First-principles data

rhombohedral RbK₂LaCl₆ [#146] / HSE06 / calculated band gap: 6.64 eV
rhombohedral InCu₂Sn₄ [#166], -1% biaxial strain parallel to (11-20) / r2SCAN (remark: without LO-TO splitting) / maximum zone-center phonon frequency (no LO-TO splitting): 155 cm⁻¹